Calculated properties

crystal; space group; system; theory; result
Y2FeZnC; P4/mmm; -; r²SCAN; "a 4.956 Å; cell parameter along the c axis 3.635 Å"
SiSe2; P21/c; -; r²SCAN+D3(BJ); "a 6.319 Å; cell length b 16.97 Å; cell parameter along the c axis 6.176 Å"
Hf3TiO8; P-43m; -; HSE; a 5.020 Å
Ti2Si2MoC5; P3m1; Hf_Ti center (site 1 of 2), 1 in 8; r²SCAN; "a 3.201 Å; cell parameter along the c axis 13.61 Å; mean distance between the dopant and its 4 nearest neighbours 2.134 Å; atomic volume change ΔΩ/Ω0 0.960 %"